Calculated properties

Formula & Space group & Method & Result \\
\hline
RbMnScF$_6$ & P312 & r²SCAN+U & in-plane electron effective mass m*$_{ab}$ 0.66 m_e; electron effective mass along [001] 0.78 m_e \\
Ta$_2$NbW$_5$ & I4/mmm & DFT-r2SCAN & interband ε$_2$ averaged over 800–2500 nm 30 \\
Tl$_4$Y$_3$BiSe$_8$ & R$\bar{3}$m & r²SCAN+rVV10 & average Bader charge of Tl 0.57 e; average Bader charge of Y 1.95 e; average Bader charge of Bi 1.18 e; average Bader charge of Se -1.17 e \\
NiCrSbO6 & P42nm & r²SCAN+U & in-plane electron effective mass m*$_{ab}$ 2.3 m_e; electron effective mass along [001] 31 m_e \\
YHfPd$_2$ & P4/mmm & DFT-r2SCAN & spectral width of the hyperbolic regime 0.00 eV; interband ε$_2$ averaged over 800–2500 nm 23 \\
ScGaTe3 & Pnma & DFT-HSE06 & computed bandgap 1.31 eV \\
K$_2$SrThSe$_4$ & P2/m & r²SCAN+rVV10 & nearest-neighbour bond length d(Th–Se) 2.89 Å; nearest-neighbour bond length d(Sr–Se) 3.09 Å; nearest-neighbour bond length d(K–Se) 3.24 Å \\
Mg$_2$Mn$_3$O$_8$ & Pmn2$_1$ & r²SCAN+U & B/G 2.17; speed of sound (longitudinal) 7.69 km/s; shear wave velocity 4.11 km/s; mean sound velocity v$_m$ 4.59 km/s; Debye temperature θ$_D$ 631 K; amorphous limit of the lattice thermal conductivity 1.9 W/m-K \\